PET-OMat-S (machine-learned potential) gives orthorhombic Sc8Ag4ZnCd3 (space group Fmm2) a bulk modulus K of 72 GPa.
MACE-MPA-0 (machine-learned potential) predicts that Al2PAs (space group P4/mmm) has a bulk modulus K of 97 GPa.